Computed values

orthorhombic BaAl4O7 (barium aluminum oxide) (Pmn2_1) by GW (G₀W₀@r2SCAN) => calculated widest gap near the Fermi level 7.045 eV, calculated gap between filled and empty levels 7.045 eV
orthorhombic BaNb2O6 (barium niobium oxide) (Pbam), Ru_Nb, 1 in 8 by vdW-DF2 => net spin moment of the cell 3 μB, largest spin moment on one atom 1.865 μB
monoclinic AgCdInSe3 (silver cadmium indium selenide) (Cm) by DFT-r2SCAN => lattice constant a 14.29 Å, lattice constant b 4.289 Å, lattice constant c 6.157 Å
orthorhombic In5Bi2Te (indium bismuth telluride) (Fmm2), V_In^{0} (next to 4 In and 1 Te), 32-atom cell by DFT-r2SCAN => density of states within about 0.4 eV of the Fermi level 0.401 states/eV per atom